Calculated properties

Crystal	Space group	Case	Theory	Remark	Result
tetragonal MoCoZn2	P4/mmm	+6.75% shear strain between [001] and [110]	WC	-	density of electronic states g(E) within roughly 0.2 eV on either side of the Fermi level 1.138 states/eV per atom; average band velocity magnitude at E_F 2.520 10⁵ m/s; spin polarization P close to the Fermi level -53.21 %; maximum site-projected spin moment 1.458 μB
tetragonal BaAl2SnO6	P4/mmm	at 16 GPa	PET-OMAD-S (machine-learned potential)	-	atomic volume 9.9 A^3/atom
tetragonal PbSiO4	I4_1md	-	GGA-PBE	-	m_e* 0.14 mₑ
tetragonal Pt8In2P	P4/mmm	-	PET-OMAD-S (machine-learned potential)	-	B_0 213 GPa
cubic SrSnO3	-	at 16 GPa	r²SCAN	doubtful	directionally averaged hole effective mass (harmonic mean) 0.965 mₑ
InTe	-	freestanding sheet	r²SCAN	-	ionization energy 5.67 eV
SnGeSeTe	R3m	-1% biaxial strain in the (11-20) plane	PBE0@PBE	-	calculated VBM–CBM gap 0.91 eV
orthorhombic NbVN2	Imm2	-	GGA-PBEsol	-	density 7.450 g/cm^3; mean nearest-neighbour distance 2.117 Å